Simulation summary

When K3OCl (space group R-3c) is calculated with DFT-r2SCAN, the enthalpy of formation is -1.57 eV per atom.
When Y₂O₂(CN₂) (space group P3̄m1, No. 164) is calculated with DFT-HSE06, the K_HSE06 is 129 GPa, the HSE06 shear modulus G is 35 GPa and the Young's modulus E from the HSE06 hybrid functional is 96 GPa.
When U₂TcN₂ (uranium technetium nitride) (space group I4/mmm, No. 139) is calculated with DFT-r2SCAN, the total magnetic moment per atom is 0.59 μ_B/atom.
We ran r2SCAN+rVV10 on CsPaS₃ (cesium protactinium sulfide) (space group Pnma, No. 62) and found that its density is 4.92 g/cm3, its energy relative to competing phases is 58 meV per atom and its cohesion energy is 5.16 eV per atom.
We ran DFT-HSE06 on Lu₂AgNbO₆ (lutetium silver niobium oxide) (space group Pnnm, No. 58) and found that its total magnetic moment per atom is 0.00 μ_B/atom.
When Ca₄FeSe₅ (calcium iron selenide) (space group R3̄m, No. 166) is calculated with DFT-r2SCAN, the density is 4.15 g/cm3, the energy relative to competing phases is 79 meV per atom and the cohesion energy is 4.43 eV per atom.
Experiment gives CrF2 (P21/c) a formation enthalpy of -778 kJ/mol (298 K). We ran r2SCAN+U on CrF₂ (chromium fluoride) (space group P4₂/mnm, No. 136) and found that its enthalpy of formation is -2.65 eV per atom.
We ran DFT-r2SCAN on TlCa₂SbTe₄ (space group Cmmm, No. 65) and found that its total magnetic moment per atom is 0.00 μ_B/atom.
When KB4F13 (space group P1) is calculated with DFT-r2SCAN, the total magnetic moment per atom is 0.00 μ_B/atom.
When FeNiP (iron nickel phosphide) (space group Pnma, No. 62) is calculated with DFT-r2SCAN, the enthalpy of formation is -0.44 eV per atom.
We ran DFT-r2SCAN on Rb₄Pb₂Hf₃O₇ (rubidium lead hafnium oxide) (space group P1̄, No. 2) and found that its density is 5.75 g/cm3, its energy relative to competing phases is 40 meV per atom and its cohesion energy is 5.48 eV per atom.
When Zn₈(ClO₄)(NO₃)₁₅ (space group R3, No. 146) is calculated with DFT-HSE06, the calculated bandgap is 4.36 eV.
Experiment gives Sn2S3 (Pnma) a density of 4.806 g/cm³ (ottemannite, calculated from X-ray cell). We ran DFT-PBE on ottemannite (Sn₂S₃) and found that its density is 4.33 g/cm3, its energy relative to competing phases is 4 meV per atom and its cohesion energy is 3.51 eV per atom.
When HfBe₂C₂ (hafnium beryllium carbide) (space group P3̄m1, No. 164) is calculated with DFT-r2SCAN, the total magnetic moment per atom is 0.00 μ_B/atom.
When NaLu2OF5 (space group P1) is calculated with DFT-r2SCAN, the enthalpy of formation is -3.97 eV per atom.
We ran r2SCAN+rVV10 on CsMnHfSbTe2 (space group Cmcm) and found that its total magnetic moment per atom is 0.00 μ_B/atom.
When VO₂ (vanadium oxide) (space group Pca2₁, No. 29) is calculated with r2SCAN+U, the largest site-resolved magnetic moment is 0.84 μB, the spontaneous magnetization is 0.40 T and the energetic preference for ferromagnetism over the lowest-lying alternative ordering is 11 meV per magnetic atom.
When L10 NiZn is calculated with DFT-r2SCAN, the density is 8.91 g/cm3, the cohesion energy is 3.32 eV per atom and the density of states at the Fermi level is 0.27 per eV per atom.
When TmAgTe₂ (thulium silver telluride) (space group R3m, No. 160) is calculated with r2SCAN+rVV10, the enthalpy of formation is -1.02 eV per atom.
When CeZrAs₄ (cerium zirconium arsenide) (space group P2₁/m, No. 11) is calculated with DFT-r2SCAN, the density is 7.00 g/cm3, the energy relative to competing phases is 35 meV per atom, the cohesion energy is 4.55 eV per atom and the density of states at the Fermi level is 0.20 per eV per atom.
We ran DFT-r2SCAN on Tl₂HgHfTe₄ (thallium mercury hafnium telluride) (space group I4̄2m, No. 121) and found that its cell volume per atom is 33.9 Å³ per atom.
Experiment gives PdBi (sobolevskite, P63/mmc) a density of 11.88 g/cm³ (X-ray density). We ran DFT-r2SCAN on PdBi intermetallic (space group C2/m, No. 12) and found that its density is 11.70 g/cm3, its energy relative to competing phases is 67 meV per atom, its cohesion energy is 3.42 eV per atom and its density of states at the Fermi level is 0.47 per eV per atom.
When La₂CrO₂Br₄ (space group P1̄, No. 2) is calculated with r2SCAN+U, the density is 4.60 g/cm3 and the energy relative to competing phases is 65 meV per atom.
In the lab, NbO2 (I41/a) shows a formation enthalpy of -795.7 kJ/mol (298 K). We ran r2SCAN+D4 on NbO2 (space group P21/c) and found that its enthalpy of formation is -2.84 eV per atom.